Simulation summary

Q: What does harmonic transition-state theory on optB88-vdW//rev-vdW-DF2 give for the Langmuir–Hinshelwood step H2* + Cl* → HCl* + H* on Al-terminated NiAl(100) (remark: the same calculation in rev-vdW-DF2 missed its lab check on barriers; only an estimate, as no saddle converged; a reactant or product has no intact minimum)?
A: The log10 k_fwd (s⁻¹ per site, unit coverages) at 200 °C is -6.3, the log10 k_fwd (s⁻¹ per site, unit coverages) at 300 °C is -3.5 and the log10 k_fwd (s⁻¹ per site, unit coverages) at 400 °C is -1.5.